We ran PBEsol on Mo_6 cluster adsorbed on Pt(111) (lowest form found, unreacted with the surface) (remark: the same calculation in r2SCAN+rVV10 missed its lab check; rests on an intact structure that is metastable against reacting with the surface) and found that its E_b/n relative to isolated adatoms (positive = attractive) is 0.65 eV, its energy to remove one atom from the cluster as an isolated adatom is 0.85 eV, its formation energy per atom with respect to bulk metal is 1.03 eV, its average binding energy per atom of the supported cluster, free-atom reference (positive = bound) is 6.09 eV, its energy required to break up into separate 4- and 2-atom clusters on the surface is 0.93 eV and its energy required to break up into separate 3- and 3-atom clusters on the surface is 0.53 eV.

We ran optB88-vdW//r2SCAN+rVV10 on the reaction Si(OH)(OtBu)3 → C12H27O4Si* + H* (by O-H scission; Si(OH)(OtBu)3 = tris(tert-butoxy)(hydroxy)silane) on bare (110) face of molybdenum (1.12 nm² cell) (remark: not checked against measurements) and found that its reaction energy from the separated reactants to the adsorbed products, with the surface annealed is -3.43 eV.

We ran B2GP-PLYP-D3(BJ)//ωB97X-D3(BJ) on the gas-phase dissociation Ga(allyl)Me → Ga(allyl) + CH3 (remark: not checked against measurements) and found that its bond strength (BDE, 0 K) is 1.15 eV.

We ran DD-PBE0 on (N2)_i in a-GaZnO (Ga:Zn = 1:1) (at a site beside a void where it rests at charge 0 as an N2 molecule, with N bonded to no metal, and N bonded to no metal, Fermi level at the conduction band minimum, against N2 gas) (remark: a learned potential made the glass; not checked against measurements; without dispersion; one site in one model) and found that its E_f (q = 0) is 0.91 eV.

When interstitial H near the interface of Al2O3 on As-terminated In0.5Ga0.5As(001) (1.2 Å into the In0.5Ga0.5As from interface 2, the lower As-terminated (001) face of In0.5Ga0.5As against Al2O3, bonded to 1 As at charge +1, bonded to 1 As at charge -1) is calculated with HSE06 (remark: one site in one model), the net magnetic moment (spin only) in charge state +1 is 0.00 μ_B, the distance from the H atom to its nearest bonded neighbor, As, in the +1 charge state is 1.516 Å and the partial charge of the hydrogen atom from intrinsic atomic orbitals, charge state +1 is 0.00 e.

When a Ga atom (bonded to C) of gaseous methylgallium (GaMe) (isolated molecule) is calculated with r2SCAN on r2SCAN+rVV10 geometries, the Bader effective charge of gallium in the ground state is 0.50 e and the atoms-in-molecules (AIM) charge on Ga with the core vacancy present and its charge counted is 1.22 e.

We ran PBEsol on layered hexagonal AlN doped with 16.7 cat% Gd, held flat (clamped to the wurtzite phase's (0001) plane at +3% biaxial strain, one quasi-random Al40Gd8N48 cell) (remark: not checked against measurements) and found that its a-axis lattice constant is 3.331 Å and its c-axis lattice constant is 4.528 Å.

When the homogeneous gas reaction RhCl(PF3)2 + CH3 → Rh(PF3)2 + CH3Cl (abstraction route) is calculated with PW6B95-D3(BJ)//ωB97X-D3(BJ) (remark: the same calculation in ωB97M-V missed its lab check on activation energies), the doublet TS enthalpy relative to isolated reactants (T = 298 K) is 13.5 kJ mol⁻¹.